Task: estimate the r2SCAN+rVV10 shifted to the HSE06 gap result for monoclinic Cs$_2$Pb$_2$NpS$_6$ (C2/m).
Answer: calculated excess of the optical onset over the energy gap 0.24 eV, E$_{onset}$ (direct absorption, α = 10/μm) 1.92 eV, direct contribution to the absorption coefficient at 589 nm 18 per μm and η$_{max}$ of an ideal 0.5 μm thick solar cell (direct transitions only) 25.4 %

Q: What does r2SCAN+rVV10 shifted to the HSE06 gap give for tetragonal RaLa$_2$MnS$_5$ (I4/mcm)?
A: The calculated excess of the optical onset over the energy gap is 0.27 eV, the E$_{onset}$ (direct absorption, α = 10/μm) is 3.21 eV, the direct contribution to the absorption coefficient at 589 nm is 0.00 per μm and the η$_{max}$ of an ideal 0.5 μm thick solar cell (direct transitions only) is 11.3 %.

Q: What does r2SCAN shifted to the HSE06 gap give for triclinic NaLaRu$_2$O$_8$ (P1)?
A: The calculated excess of the optical onset over the energy gap is 0.00 eV, the E$_{onset}$ (direct absorption, α = 10/μm) is 2.61 eV, the direct contribution to the absorption coefficient at 589 nm is 0.00 per μm and the η$_{max}$ of an ideal 0.5 μm thick solar cell (direct transitions only) is 13.2 %.

Q: What does r2SCAN+rVV10 shifted to the HSE06 gap give for orthorhombic Rb$_2$OsBr$_2$Cl$_4$ (Fmmm)?
A: The calculated excess of the optical onset over the energy gap is 1.23 eV, the E$_{onset}$ (direct absorption, α = 10/μm) is 2.71 eV, the direct contribution to the absorption coefficient at 589 nm is 0.31 per μm and the η$_{max}$ of an ideal 0.5 μm thick solar cell (direct transitions only) is 6.5 %.